Calculated properties

the reaction CH3CH(CH3)OH* → CH3CH(CH3)O* + H* on Ru(0001) precovered with 1.9 (EtCp) per nm² (1.59 nm² cell) was studied in harmonic transition-state theory on rev-vdW-DF2 (remark: this method missed its lab check on clean surfaces' barriers; may be too fast, as any rise to the separated fragments isn't counted), where its log10 of the forward rate constant in s⁻¹ (200 °C) equals 9.6, its log10 of the forward rate constant in s⁻¹ (300 °C) equals 10.2 and its log10 of the forward rate constant in s⁻¹ (400 °C) equals 10.6.
CH3C(C)O* → CH2C(C)O* + H* on Mo(321) was studied in harmonic transition-state theory on optB88-vdW//rev-vdW-DF2 (remark: the same calculation in rev-vdW-DF2 missed its lab check on barriers), where its log10 of the forward rate constant in s⁻¹ (200 °C) equals 7.0, its log10 of the forward rate constant in s⁻¹ (300 °C) equals 8.0, its log10 of the forward rate constant in s⁻¹ (400 °C) equals 8.7 and its log10 of the backward rate constant in s⁻¹ (300 °C, per site at unit coverages) equals 6.2.
Within harmonic transition-state theory on optB88-vdW//rev-vdW-DF2, the reaction cyclo[C(O)CH2CH2CHCHCH2CH2CH]* + O* → cyclo[C(O)CH2CHCHCHCH2CH2CH]* + OH* on Cu(111) (remark: the same calculation in rev-vdW-DF2 missed its lab check on barriers) is found to have a log10 of the forward rate constant in s⁻¹ (200 °C, per site at unit coverages) of 7.5, a log10 of the forward rate constant in s⁻¹ (300 °C, per site at unit coverages) of 8.4, a log10 of the forward rate constant in s⁻¹ (400 °C, per site at unit coverages) of 9.0 and a log10 of the backward rate constant in s⁻¹ (300 °C, per site at unit coverages) of 7.4.
Within harmonic transition-state theory on rev-vdW-DF2, H2O* → OH* + H* on Rh(111) (remark: this method missed its lab check on barriers) is found to have a log10 of the forward rate constant in s⁻¹ (200 °C) of 4.4, a log10 of the forward rate constant in s⁻¹ (300 °C) of 5.8, a log10 of the forward rate constant in s⁻¹ (400 °C) of 6.7, a log10 of the backward rate constant in s⁻¹ (300 °C, per site at unit coverages) of 5.8 and a log10 of the reaction probability per collision from the gas (300 °C) of -5.0.
Within harmonic transition-state theory on RPBE//rev-vdW-DF2, CH3CH2CH2CH3* → CH3CH2CH2CH2* + H* on Ir(211) (remark: the reactant is unbound in this method, so this means little) is found to have a log10 of the forward rate constant in s⁻¹ (200 °C) of 8.0, a log10 of the forward rate constant in s⁻¹ (300 °C) of 8.7 and a log10 of the forward rate constant in s⁻¹ (400 °C) of 9.2.